Computed values

Task: estimate the rev-vdW-DF2 result for C2H4 adsorbed on θ-CuAl2(101) (Al/Cu-terminated) (remark: this method missed its lab check).
Answer: binding energy to the surface (negative if bound) -0.51 eV and E_form using CH4 gas and H2 gas as references 1.85 eV

Task: estimate the RPBE//rev-vdW-DF2 result for Ru(C6H6)(chd) adsorbed on Al-terminated RuAl(100) precovered with 16.1 H per nm² (1.61 nm² cell, chd: 1,3-cyclohexadiene) (remark: the same calculation in rev-vdW-DF2 missed its lab check on clean surfaces).
Answer: binding energy to the surface (negative if bound) -0.07 eV

Task: estimate the r2SCAN+rVV10 result for TaCl5(ads) on clean Cu(100) (molecular adsorption, coverage 0.99 nm⁻²) (remark: this method missed its lab check).
Answer: ΔE_ads (negative means binding) -2.21 eV

Q: What does HSE06-D3//r2SCAN+rVV10 give for N2O on the GaN(0001) surface with 3/4 ML NH2 and 1/4 ML NH3 on the top Ga atoms (molecular adsorption, coverage 0.95 nm⁻²) (remark: not checked against measurements; the slab has an unscreened polarization field)?
A: The ΔE_ads (negative means binding) is -0.19 eV.

Task: estimate the r2SCAN+rVV10//rev-vdW-DF2 result for MoF5(ads) on Si-terminated t-MoSi2(112) (Cl precoverage = 6.5 nm⁻²) (simulation cell of 1.24 nm² in the surface plane) (remark: the same calculation in rev-vdW-DF2 missed its lab check on clean surfaces; the surface itself rearranges; the layer rearranges into a higher form than its reference, and a lower one may exist; may include a further rebuilding of the surface).
Answer: binding energy to the surface (negative if bound) -1.63 eV

Q: What does rev-vdW-DF2 give for Si2H6* on Ir(211) at an acac precoverage of 1.6 nm⁻² (1.82 nm² cell, acac: acetylacetonate) (remark: this method missed its lab check on clean surfaces; it may split as it lands; the layer has a lower arrangement that the search missed)?
A: The binding energy to the surface (negative if bound) is -0.52 eV.

Task: estimate the r2SCAN+rVV10//rev-vdW-DF2 result for HBr(ads) on Si-terminated t-WSi2(112) (Br precoverage = 6.4 nm⁻²) (simulation cell of 1.24 nm² in the surface plane) (remark: the same calculation in rev-vdW-DF2 missed its lab check on clean surfaces; the surface itself rearranges; the layer has a lower arrangement that the search missed).
Answer: binding energy to the surface (negative if bound) -0.24 eV and change in adsorption energy relative to the clean surface (positive = weaker binding) 0.07 eV

Task: estimate the r2SCAN+rVV10//rev-vdW-DF2 result for SiF2 adsorbed on Si-terminated HfSi(210) (axes b < c < a) (remark: the same calculation in rev-vdW-DF2 missed its lab check).
Answer: binding energy to the surface (negative if bound) -2.23 eV and formation energy w.r.t. HF(g) + SiH4(g) + H2(g) -3.09 eV

Q: What does rev-vdW-DF2 give for adsorbed HCl on Si-terminated Mo3Si(110) carrying 8.9 pre-adsorbed C per nm² (simulation cell of 1.35 nm² in the surface plane) (remark: this method missed its lab check on clean surfaces; the surface itself rearranges; may include a further rebuilding of the surface)?
A: The binding energy to the surface (negative if bound) is -0.31 eV and the change in adsorption energy relative to the clean surface (positive = weaker binding) is -0.02 eV.

Task: estimate the RPBE//rev-vdW-DF2 result for adsorbed H2 on Al-terminated Al3Ta(110) carrying 15.8 pre-adsorbed Ta per nm² (simulation cell of 1.4 nm² in the surface plane) (remark: the same calculation in rev-vdW-DF2 missed its lab check on clean surfaces; an adsorbed state may be short-lived; it may split as it lands).
Answer: binding energy to the surface (negative if bound) -0.21 eV

Q: What does rev-vdW-DF2//r2SCAN+rVV10 give for adsorption of BF3 on fluorinated anatase TiO2(101) bearing 5.2 terminal and 5.2 bridging F per nm² (molecular adsorption, coverage 0.86 nm⁻²) (remark: not checked against measurements)?
A: The ΔE_ads (negative means binding) is -0.18 eV.

Q: What does HSE06-D3//r2SCAN+rVV10 give for GeCl4 adsorbed on bare monoclinic HfO2(-111) (coverage 0.76 per nm², intact) (remark: not checked against measurements; at best metastable, as a reacted form is lower in r2SCAN+rVV10)?
A: The ΔE_ads (negative means binding) is -2.02 eV.